Computed values

Formula	Symmetry	Method	Remark	ΔEf [eV per atom]
francium zinc arsenide Fr4ZnAs2	R-3m, no. 166	SCAN	doubtful: it includes the strain energy of another functional's geometry	-0.50
Zn2Ba2PSbF2	P4mm, no. 99	PBEsol	-	-1.85
Ti2TaMo2	R-3m	PBEsol	-	-0.14
Ti-Ir-In compound TiIr2In	I4/mmm, no. 139	PET-OMAD-S (machine-learned potential)	-	-0.55
thallium iridium telluride TlIrTe2	P-3m1, no. 164	PBEsol	-	-0.22
YRhIn2	Cmcm	HSE06	-	-0.80
InGaTe3	Cmc21	r2SCAN+D3(BJ)	-	-0.38
Ga3GeCN3	Pm	RPA@r2SCAN	-	-0.38
Hf-Ti-Au compound HfTiAu2	P4mm, no. 99	WC	-	-0.52
titanium selenide Ti3Se	Cmcm, no. 63	LDA	doubtful: it includes the strain energy of another functional's geometry	-0.69
Cs4Sr4P2BiAs	I4mm, no. 107	r2SCAN+D3(BJ)	-	-0.94
KGaH	R-3m	HSE06	doubtful: it includes the strain energy of another functional's geometry	-0.20
Ga2La4Si3Ge3	C2, no. 5	LDA	doubtful: it includes the strain energy of another functional's geometry	-0.74
CdZn2Se2Te	Cmc21, no. 36	r2SCAN+D4	-	-0.71
Rb2GeF2Cl4	C2/m, no. 12	PBEsol	-	-1.89
W-Pt compound WPt8	I4/mmm, no. 139	rev-vdW-DF2	-	-0.21
Ta-W-Mo compound Ta2WMo	P4mm, no. 99	HSE06	-	-0.12
Mg-Pd-In compound Mg2PdIn	P4/mmm, no. 123	PET-OMat-S (machine-learned potential)	-	-0.37
NaRbTa2S4	P-3m1	PET-MAD-S 1.6 (machine-learned potential)	-	-1.35
Zr3HfCN3	P3m1, no. 156	SevenNet-l3i5 (machine-learned potential)	-	-1.46
Cu2TeS	Cmc21, no. 36	HSE06	-	-0.15
Al5P2As2Sb	R3m, no. 160	PET-MAD-S 1.6 (machine-learned potential)	-	-0.55
MgCd3Se3Te	P3m1, no. 156	LDA	-	-0.61
lanthanum platinum telluride La2PtTe	R-3m, no. 166	HSE06	-	-1.53